{"formula": "the gas-phase dissociative ionization e⁻ + SeBr → Se + Br⁺ + 2 e⁻", "xc": "r²SCAN-D4//ωB97X-D3(BJ)", "remark": "not checked against measurements", "0 K thermochemical limit for the reaction [eV]": 14.31}
{"formula": "diffusion of the Ni self-interstitial along the Σ5 (310)[001] symmetric tilt grain boundary in fluorite NiSi2", "xc": "DFT (PBEsol)", "remark": "not checked against measurements; the defect's lowest form includes an antisite, and might come apart", "defect segregation energy with respect to bulk NiSi2 (negative = bound) [eV]": -1.56}
{"formula": "wurtzite AlN", "sg": "P63mc", "case": "Ca on Al's site, net spin 1 μB at charge 0 and 0 μB at charge -1", "xc": "HISS", "remark": "such values missed their lab check", "vertical optical emission energy, conduction band to defect, charge 0 before capture [eV]": 4.21, "E_abs for electron photoemission to the conduction band from q = -1 (vertical) [eV]": 6.05, "vertical transition energy for radiative hole capture, initial charge state -1 [eV]": 0.57, "Franck-Condon photoionization energy for hole release from charge 0 [eV]": 2.40}
{"formula": "fluorinated (10-10)-oriented wurtzite ZnO, fluorine areal density 11.9×10¹⁴ cm⁻²", "case": "ligand transfer F* + NbCl5 → Cl* + NbFCl4, which hands Cl to a top Zn atom (originally bonded to 4 F and 1 O), 1.34 nm² cell", "xc": "transition-state theory on rev-vdW-DF2//r²SCAN+rVV10", "remark": "r2SCAN+rVV10 missed its lab check on barriers; a higher saddle may lie on the way; a ligand has nearly transferred in the adsorbed state; a lower path may exist; much of the barrier may be the way back from a partly reacted state; the products lie above the transition state; the surface is metastable, as it has a lower form", "log10 k_ads→TS (s⁻¹) at 150 °C, adsorbed state as reactant": 10.4, "log10 k_ads→TS (s⁻¹) at 250 °C, adsorbed state as reactant": 10.9, "log10 k_ads→TS (s⁻¹) at 350 °C, adsorbed state as reactant": 11.1}
{"formula": "wurtzite Al0.67Sc0.33N(0001) capacitor with short-circuited Pt(111) electrodes", "case": "8 cation planes thick, ordered alloy with zigzag chains of the rarer cation, fcc Pt strained to fit the film, abrupt single-domain model, with 1/3 N removed for each outermost cation at its top interface, at the bottom electrode", "xc": "RPBE on r²SCAN+rVV10 geometries", "remark": "the same calculation in r2SCAN+rVV10 missed its lab check; a band edge may be pinned at the Fermi level; includes any change in the interface's bonding", "change in the interfacial barrier EC − EF on ferroelectric switching (P away from minus toward the electrode) [eV]": -0.55}
{"formula": "amorphous mixed oxide of indium, gallium and zinc in the atomic proportions 3:2:1", "case": "O atom (bonded to 1 In, 2 Ga and 1 Zn at 1.99 to 2.19 Å), defect-free, quenched sample 2", "xc": "r2SCAN meta-GGA", "remark": "such values missed their lab check; a learned potential made the glass", "nuclear quadrupole coupling constant C_Q of ¹⁷O [MHz]": 3.46, "quadrupole asymmetry parameter η": 0.53}
{"formula": "nucleophilic attack by F⁻(aq) on the SiON model cluster Si(OSiH3)2(OH)-NHSiH3 with rupture of the Si–N bond", "case": "3 further explicit waters, etchant at 1 mol/L, associative path", "xc": "LC-ωPBE-D3(BJ)/SMD//B3LYP-D4", "remark": "this method missed its lab check", "G_rel of the 3rd intermediate (adduct, T = 25 °C, zero at isolated reactants) [kJ/mol]": 47.7, "ΔGPC relative to isolated reactants (T = 25 °C) [kJ/mol]": 16.5}
{"formula": "aluminum", "sg": "Fm-3m, no. 225", "case": "Al-site Rh at the energy barrier top for 1/6[11-2] shear on (111)", "xc": "r2SCAN meta-GGA", "remark": "not checked against measurements", "segregation energy at the site closest to the fault plane (negative = bound) [eV]": 0.039, "segregation energy at the lowest-energy site near the fault (negative = bound) [eV]": -0.051, "Δγ per 1% of sites (dilute random solution estimate) [mJ/m²]": 3.0}
{"formula": "solution-phase reaction Si(CH3)(NH2)2(NHSiH3) + HF → SiF(CH3)(NH2)2 + SiH3(NH2) (solvent: water)", "case": "undissociated molecules at 1 mol/L in pure water, no explicit solvent", "xc": "r²SCAN-D4/SMD//B3LYP-D4", "remark": "checked against only a few measurements; the continuum hydrates HF too weakly", "reaction free energy at 25 °C [kJ/mol]": -90.6}
{"formula": "Hf substituting for one Ni atom at a depth of 1.7 Å in Ni/Si-terminated NiSi(111)", "case": "axes b < a < c, Hf relaxes off the site", "xc": "rev-vdW-DF2", "remark": "a host atom moved far off its site", "height h of Hf above the top atoms of the bare surface [Å]": -0.96, "off-center displacement of Hf [Å]": 0.85, "distance from the hafnium atom to its nearest nickel neighbor [Å]": 2.51, "distance from the hafnium atom to its nearest silicon neighbor [Å]": 2.63, "net Bader charge of Hf [e]": 1.36, "largest atomic displacement in the host lattice [Å]": 1.29}
{"formula": "an N dangling bond (backed by three Ga) near the interface of Si3N4 on the polar faces of GaN", "case": "1.0 Å into the GaN from interface 2, the N face, (000-1), of GaN against Si3N4, total charge 0, reaction: among the atoms of N• + H2, a step that breaks N-Si and forms N-H and Si-N", "xc": "HSE06 hybrid DFT", "remark": "one path at one site in one model; the dangling bond's spin starts on another atom; not checked against measurements", "energy of the initial state with respect to the neutral dangling bond plus free H2 [eV]": -0.40, "reaction energy from isolated reactants to isolated products [eV]": 0.25}
{"formula": "DEA reaction of an isolated Li(OH) molecule yielding Li⁻ and neutral OH", "xc": "r²SCAN-D4//ωB97X-D3(BJ)", "remark": "not checked against measurements", "0 K thermochemical limit for the reaction [eV]": 3.72}
{"formula": "amorphous mixed oxide of indium, gallium and zinc in the atomic proportions 2:1:3", "case": "In atom (neighbours O at 2.10, 2.15, 2.16, 2.24, 2.25 and 2.61 Å; nearest metal Zn at 3.07 Å; 4.89 Å from the defect) at an O vacancy (charge +1; the missing O was bonded to 1 In and 2 Zn; nearest metals In at 1.4 Å, Zn at 2.5 Å, Zn at 2.8 Å, In at 3.0 Å and Zn at 3.2 Å)", "xc": "HSE06 on r²SCAN geometries", "remark": "a learned potential made the glass; this form is never the stable one in HSE06", "local s spin magnetization inside the PAW sphere [electrons]": 0.002, "atomic p spin population (PAW sphere) [electrons]": 0.001, "spin-up minus spin-down d occupation in the atom's PAW sphere [electrons]": 0.000}
{"formula": "a-Al2O3 with an OH site density of 7.2 sites/nm²", "case": "full inhibitor layer of CF3C2H4SH (bound by CF3C2H4SH + OH* → C3H4SF3* + H2O), 1.11 nm² cell, 2.7 molecules per nm²", "xc": "HSE06-D3(BJ)//r²SCAN+rVV10", "remark": "r2SCAN+rVV10 missed its lab check on layers' densities and losses; one patch of a glass that a learned potential made; the full layer is unfavourable at 200 °C and 100 Pa; the slab has a lower form", "average ΔE of reaction per molecule [eV]": -0.14, "ΔE for re-adding the most weakly bound molecule to the layer [eV]": 0.01}
{"formula": "cleavage of the Ru(CO)4–Cl bond in gas-phase RuCl(CO)4", "xc": "PBE0-D3(BJ)//ωB97X-D3(BJ)", "remark": "not checked against measurements", "bond dissociation energy at 0 K [eV]": 2.84}
{"formula": "alpha-quartz silica", "case": "phosphorus replacing silicon adjacent to carbon replacing silicon, charge +1, C1 symmetry, local vibrational mode: the 3rd highest of 4, mainly a stretch of O-P", "xc": "RPBE at r²SCAN's lattice", "remark": "its lab check passed, but had no case like this", "vibrational frequency in the harmonic approximation [cm^-1]": 1259}
{"formula": "NaCl-type yttrium monoselenide", "case": "r2SCAN structure", "xc": "r²SCAN with spin–orbit coupling + Boltzmann transport with a constant mean free path", "remark": "the same calculation in r2SCAN missed its lab check; the lattice has imaginary phonons at 295 K in one or more functionals", "Hall carrier concentration nH at 295 K (from the magnitude of the mean RH) [×10²² cm⁻³]": 2.67, "295 K Hall mobility per nm of MFP [cm²/Vs]": 2.18}
{"formula": "surface decomposition of SiClI3* to SiClI2* + I* on the Si termination of CoSi2(111)", "xc": "harmonic transition-state theory on rev-vdW-DF2", "remark": "this method missed its lab check on barriers", "log10(k1/s⁻¹), forward step, T = 200 °C": 10.3, "log10(k1/s⁻¹), forward step, T = 300 °C": 10.8, "log10(k1/s⁻¹), forward step, T = 400 °C": 11.2, "log10 of the reverse reaction rate per site in s⁻¹ at unit coverages and 300 °C": -1.8, "log10 of the reaction probability per gas-surface collision at 300 °C": -1.0}
{"formula": "amorphous InGaZnO4 of low density (4.75 g/cm³)", "case": "O atom (neighbours Ga at 1.82 Å (which has 4 O), Zn at 1.88 Å (3 O), In at 2.54 Å (4 O); 3.37 Å from the defect) at an O vacancy (charge 0; the missing O was bonded to 2 In and 1 Ga; nearest metals In at 1.5 Å, Ga at 1.9 Å, Zn at 3.0 Å, In at 3.1 Å and Ga at 3.4 Å)", "xc": "HSE06 on r²SCAN geometries", "remark": "such values missed their lab check; a learned potential made the glass; includes a lasting rearrangement of the glass", "nuclear quadrupole coupling constant C_Q of ¹⁷O [MHz]": -6.43, "quadrupole asymmetry parameter η": 0.70}
{"formula": "the gas-phase reaction RuO4 + HOSiH2OSiH2OH → RuO3(OSiH2OSiH2OH)(OH)", "case": "second reactant: a molecular model of a pair of neighbouring silanols; surface modeled: silica", "xc": "ωB97X-D3(BJ) (ωB97X-V for some structures)", "remark": "the new group bends back onto the metal, which a surface may not allow; a species has a lower, rearranged form", "ΔrS(298 K, 1 bar) [J/(mol K)]": -180.3, "ΔZPVE from reactants to products [kJ/mol]": 7.4}
{"formula": "β-Ga2O3", "sg": "C2/m", "case": "Al on Ga's site next to a vacancy of Ga, charge -1, spin 1, on the Ga site with 4 O at a mean 1.84 Å and the Ga site with 4 O at a mean 1.84 Å, about C2h symmetry, nucleus: Al with 6 O at 1.91 to 1.98 Å, part of the defect, 3.73 Å from the atom with the most spin", "xc": "r²SCAN on HSE06 geometries", "²⁷Al nuclear quadrupole coupling constant (NQCC) [MHz]": 5.64, "net spin within the atom's Voronoi cell [electrons]": -0.001}
{"formula": "niobium nitride", "sg": "P-6m2, no. 187", "case": "molybdenum diffusion by exchange with a vacancy, on Nb's site, paired with a vacancy of Nb", "xc": "optB86b-vdW on r²SCAN geometries", "remark": "not checked against measurements", "impurity–vacancy binding energy (positive if attractive) [eV]": 0.10}
{"formula": "rutile titanium dioxide", "sg": "P42/mnm, no. 136", "case": "iron replacing titanium, charge +1, spin 3/2, about C2v symmetry, nucleus: O with 3 Ti at 1.88 to 2.20 Å, 4.34 Å from the atom with the most spin", "xc": "HSE06 hybrid DFT", "remark": "this charge is never the stable one; the ground state is unsure", "isotropic part of the ¹⁷O hyperfine tensor [MHz]": 0.45, "b(¹⁷O) in A∥ = a + 2b [MHz]": 0.47, "eQV_zz/h at the ¹⁷O nucleus [MHz]": -2.31, "η": 0.55, "net spin within the atom's Voronoi cell [electrons]": -0.008, "PAW-sphere p spin population of the atom [electrons]": -0.007}
{"formula": "NaAlSi", "sg": "P4/nmm, no. 129", "case": "r2SCAN structure", "xc": "HSE06 + Boltzmann transport with a constant mean free path", "remark": "not checked against measurements", "[ρ(B) − ρ(0)]/ρ(0) (orbital, B ⊥ J, mean of three axes, Bλ = 100 T nm) [%]": 7.1, "[ρ(B) − ρ(0)]/ρ(0) (orbital, B ⊥ J, mean of three axes, Bλ = 1000 T nm) [%]": 170, "ordinary (orbital) longitudinal magnetoresistance averaged over three axes at a field–mean-free-path product of 100 T nm [%]": 2.1, "ordinary (orbital) longitudinal magnetoresistance averaged over three axes at a field–mean-free-path product of 1000 T nm [%]": 14}
{"formula": "a-GaZnO (Ga:Zn = 5:1)", "case": "O atom (bonded to 3 Ga; 3.78 Å from the defect) at an O vacancy holding one H (charge +1; as H on metal; the missing O was bonded to 3 Ga; nearest metals Ga at 1.8 Å, Ga at 2.0 Å, Ga at 2.0 Å, Zn at 3.2 Å and Ga at 3.4 Å)", "xc": "LAK on r²SCAN geometries", "remark": "such values missed their lab check; a learned potential made the glass; includes a lasting rearrangement of the glass", "nuclear quadrupole coupling constant C_Q of ¹⁷O [MHz]": 5.09}
{"formula": "Cl⁺ fragment ion production via e⁻ + InH2Cl → InH2 + Cl⁺ + 2e⁻ in the gas phase", "xc": "PBE0-D3(BJ)//ωB97X-D3(BJ)", "remark": "not checked against measurements", "0 K thermochemical limit for the reaction [eV]": 17.12}
{"formula": "the gas-phase dissociation SiF3(NEtMe) → SiF2(NEtMe) + F", "xc": "PBE0-D3(BJ)//ωB97X-D3(BJ)", "remark": "not checked against measurements", "bond dissociation energy at 0 K [eV]": 6.71}
{"formula": "aqueous cleavage of the Si-O bond of Si(OH)2-O in the ring Si(OH)2O(Si(OH)2O)2 (a cluster model of strained SiO2) by water", "case": "3 further explicit waters, in pure water, associative path", "xc": "r²SCAN-D4/SMD//B3LYP-D4", "remark": "this method missed its lab check; the change with temperature is unreliable", "log10 of the reaction rate per bond in 1/s from the Eyring equation for pure water at 80 °C": 1.0, "log10 of the reaction rate per bond in 1/s from the Eyring equation for pure water at 160 °C": 1.3}
{"formula": "interstitial H near the interface of Al2O3 on GaN(0001)", "case": "4.6 Å into the amorphous Al2O3 from interface 2, the N face, (000-1), of GaN against Al2O3, bonded to 1 O at charge +1, bonded to 1 Al at charge -1", "xc": "HSE06 hybrid DFT", "remark": "one site in one model; its depth differs with its charge; this method missed its lab check", "Hubbard U of the defect level, U_eff, with q = 0 as the middle charge state [eV]": -3.49}
{"formula": "gallium arsenide", "sg": "F-43m, no. 216", "case": "Ga-on-As substitution in the Ga core of the 30° partial dislocation (Shockley type), Burgers vector 1/6⟨112⟩, line along ⟨110⟩, glide plane (111), core structure: glide set, with its core atoms paired along the line, one defect per 16.0 Å of line", "xc": "r2SCAN meta-GGA", "nearest-neighbor distance of Ga at the dislocation core, charge state 0 [Å]": 2.39, "Löwdin atomic charge of Ga at the dislocation core (defect charge state 0) [e]": -0.24, "lowest-energy site to core center distance (q = 0) [Å]": 2.2, "excess Voronoi volume, in the undecorated dislocation core, of the lowest-energy site for defect charge 0 [%]": 0.6}
{"formula": "dissociative electron capture by gaseous HfCl(NH2)3 to give Hf(NH2)3 + Cl⁻", "xc": "PBE0-D3(BJ)//ωB97X-D3(BJ)", "remark": "not checked against measurements", "0 K thermochemical limit for the reaction [eV]": 1.91}
{"formula": "h-boron nitride", "sg": "P63/mmc, no. 194", "case": "rhenium replacing boron", "xc": "r²SCAN+rVV10 with HSE06 band edges", "remark": "spin-orbit coupling matters here, and is left out; less sure for a partly filled d or f shell; an unsure finite-size correction; the host's gap may be too narrow", "E(2+/+) - E_VBM [eV]": 1.18, "E_CBM - E(2+/+) [eV]": 4.34}